Computed values

reaction Mo(PhEt)2* + O* → Mo(cyclo[C(CHCH3)CHCHCHCHCH])(PhEt)* + OH* on Mo(321), PhEt: ethylbenzene by harmonic transition-state theory on RPBE//rev-vdW-DF2 (remark: close to its periodic image, so may depend on the cell's size; the barrier may be too low, as DFT didn't follow the whole path) → log10 of the backward rate constant in s⁻¹ (300 °C, per site at unit coverages) 3.6